DFT results

cubic AgCu4In (F-43m), neutral vacancy on the Ag sublattice, 24-atom cell, from the pure elements | r²SCAN+D3(BJ) | defect formation energy 1.09 eV
Ba2SrFeO6 (I4/m), (100) surface, 8.8 Å film | r²SCAN | ionization potential 4.48 eV
trigonal Ba3MoO9Y2 (P-3m1), neutral vacancy on the O sublattice (6-fold site), 30-atom cell | HSE06 | calculated widest gap near the Fermi level 1.605 eV | calculated gap between filled and empty levels 0.150 eV | net spin moment of the cell 2 μB | largest spin moment on one atom 0.747 μB
Al2MnWO8 (Cmmm), Cd substituting for Al, 1 in 4 | HSE06 (remark: doubtful: it includes the strain energy of another functional's geometry) | substitution energy 8.15 eV
HfTi3Zn8 (P3m1), neutral Hf-on-Zn antisite (site 1 of 4), 36-atom cell | GGA-PBEsol | mean outward shift of the defect site's first shell of neighbours 0.115 Å | largest shift of a host atom 0.150 Å
Ni6Co2CuIn6 (R-3) | r²SCAN | energy of formation -0.04 eV per atom
trigonal As2BGa (P3m1), (11-20)-oriented surface, 14.6 Å film | mTASK | calculated band gap 0.66 eV
tetragonal Ag2In3 (P4/mbm), (100)-oriented surface, 3.7 Å film | mBEEF (remark: doubtful) | work function 3.98 eV
Ru2Rh2Co5 (Imm2) | MS1 (remark: doubtful: it includes the strain energy of another functional's geometry) | energy of formation 0.03 eV per atom
monoclinic AuKMgSe2 (P2/c), neutral O at an interstitial site, 30-atom cell, from the pure elements | GGA-PBEsol (remark: doubtful: it relaxed to a cell whose proportions differ from the given one's by over 8%) | defect formation energy -1.14 eV
In8Te3Se3S2, sheet | HSE06 | calculated band gap 2.12 eV
orthorhombic Hf3NZr6 (Cmc21) | r²SCAN-L (remark: doubtful: it includes the strain energy of another functional's geometry) | energy of formation -0.41 eV per atom
rhombohedral CGaTi2 (R-3m), (11-20)-oriented surface, 9.1 Å film | r²SCAN | surface energy 2.56 J/m²
tetragonal Ca4Sr3 (I4/mmm), (101)-oriented surface, 9.0 Å film | HSE06 (remark: doubtful: it includes the strain energy of another functional's geometry) | surface energy 0.42 J/m²
triclinic Ag3Au7 (P-1), neutral vacancy on the Au sublattice (site 2 of 4), 30-atom cell, Ag-rich | PET-OMat-S (machine-learned potential) | defect formation energy 0.58 eV
rhombohedral O12UY6 (R-3), neutral Li at an interstitial site, 38-atom cell | GGA-PBEsol | calculated widest gap near the Fermi level 2.176 eV | calculated gap between filled and empty levels 0.000 eV